## Al1 Ti1 [Pmmm, orthorhombic]
PBEsol results
density of states within about 0.4 eV of the Fermi level: 0.981 states/eV per atom

## delta-AuSn, neutral vacancy on the tin sublattice (VSn), calculated in a cell of 32 atoms
PBEsol results
remark: doubtful
density of states within about 0.4 eV of the Fermi level: 0.368 states/eV per atom

## NbSe2, sheet, under +2.4% of biaxial strain in its plane
PBE results
remark: doubtful
density of states within about 0.4 eV of the Fermi level: 0.710 states/eV per atom

## Mo1 S3 Se1 Sn1 [Pm, monoclinic]
r²SCAN+rVV10 results
density of states within about 0.4 eV of the Fermi level: 0.239 states/eV per atom